Computed values

## Mg4IrRh3 (R-3m, no. 166)
r²SCAN results
calculated band gap: 0.00 eV

## Sc3Cu (Immm, no. 71)
vdW-DF2 results
calculated band gap: 0.00 eV

## Ta4Pt5Zn (P4/mmm)
HSE06 results
calculated band gap: 0.00 eV

## Ir2Pt2Cu3 (P-1, no. 2)
HISS results
calculated band gap: 0.00 eV